First-principles data

We ran HSE on CaPtPdGe2 [I-4m2] and found that its compression modulus is 98 GPa.
When C6H10Cl4N4Pt [P-1] (at 1 GPa) is calculated with HSE06+D3, the computed E_g^dir is 4.011 eV.
We ran HSE on Rb4In4As3P [P1] and found that its computed E_g^dir is 1.187 eV and its directionally averaged hole effective mass (harmonic mean) is 0.815 m0.
When Zr4CoNi3Ge4 [I-42m] is calculated with GGA-PBEsol, the average volume per atom is 15.4 A^3/atom.